| Crystal | Space group | Theory | Remark | E<sub>f</sub> [eV atom⁻¹] |
|---|---|---|---|---|
| CaBiO2I | Cmcm | MS1 | doubtful: it includes the strain energy of another functional's geometry | -1.87 |
| hexagonal TiRuAl | #189 | MACE-MPA-0 (machine-learned potential) | - | -0.61 |